DFT results

According to a mean-field microkinetic model on rev-vdW-DF2 (worse than guessing on published processes), Rh growth on Rh(111) by thermal ALD with the Rh(cod)(acac)–CH3CH2I–H2 pulsing sequence (doses: 10 Pa for 2 s then 100 Pa for 10 s then 100 Pa for 10 s, with 5 s purges, acac: acetylacetonate, cod: 1,5-cyclooctadiene) (remark: this model missed its lab check; the model has no sink for the precursor's carbon, so any that stays limits growth; by-products leave only because the model's crowding weakens their binding; self-limited growth) has a net GPC (Rh, 400 °C) of 1.6 atoms/nm².